formula; symmetry; measured; functional; E_f [eV/atom]
rhombohedral Bi2Te3; -; formation enthalpy = -77.4 kJ/mol (298 K); r2SCAN+D4; -0.27
L1₁-ordered PtCu; -; -; r²SCAN; -0.18
orthorhombic Cu3PSe2S2; Pmn2_1; -; r²SCAN; -0.27
triclinic Bi3MnNb12O36; P1; -; r²SCAN; -2.61